We ran r²SCAN on Sc at the [1-10]-tilt Σ11 (113) symmetric grain boundary in fcc Cu (substituting for Cu, 1.18 solute atoms per nm²) and found that its shortest Sc-Cu distance is 2.61 Å, its Bader charge of the Sc solute is 1.55 e and its expansion normal to the boundary, relative to the clean one is 0.09 Å.